Simulation summary

AgTe$_{3}$I (Pmna, #53), As replacing Te (3-fold site), 1 in 24
functional: PET-OMAD-S (machine-learned potential)
substitution energy: 0.31 eV

Y$_{10}$In$_{3}$Te$_{3}$ (P$\bar{6}$2m, #189), Se replacing Te, 1 in 6
functional: HSE
substitution energy: -0.21 eV

VTa$_{2}$NbC$_{4}$ (R$\bar{3}$m, #166), Cr replacing Nb, 1 in 4
functional: GGA-PBEsol
substitution energy: 1.77 eV

Hf$_{3}$ZrS$_{5}$Te$_{3}$ (Pm, #6), I replacing Te (next to 2 Hf and 1 Zr), 1 in 6
functional: MACE-MPA-0+D3(BJ) (machine-learned potential)
substitution energy: -0.71 eV